Task: estimate the LAK on r²SCAN geometries result for an O atom (bonded to 3 In and 1 Ga; 3.26 Å from the defect) at interstitial H (charge -1; as H on metal; nearest metals In at 1.8 Å, In at 2.0 Å, Ga at 3.0 Å, Ga at 3.0 Å and In at 3.1 Å) in glassy InGaZnO₄ (remark: such values missed their lab check; a learned potential made the glass; usually not the lowest form at this charge; includes a lasting rearrangement of the glass).
Answer: C_Q (e²qQ/h) of ¹⁷O 2.45 MHz